Calculated properties

Hg2ZnTe3 in Cc, (101)-oriented surface, top layer Te, then Hg2ZnTe, from the bulk band edges by r2SCAN+rVV10 => IP 5.12 eV
CaCr(PO4)2 in C2/m, (001)-oriented surface, top layer a half layer of Ca, then O, from the bulk band edges by HSE06 => IP 6.16 eV
C4H12CaO10 in P-1, (010)-oriented surface, top layer H, then H and H, from the bulk band edges by HSE06 => IP 6.48 eV
IrGa3 in P4_2/mnm, (100)-oriented surface, top layer 2 Ga, then Ir, from the bulk band edges by HSE06 => IP 4.22 eV